Calculated properties

With DD-RSH-CAM, we obtain for an interstitial silicon atom (Siᵢ) in rutile F₂Mg (P4₂/mnm) a closest silicon–magnesium distance, charge state -4 of 2.50 Å.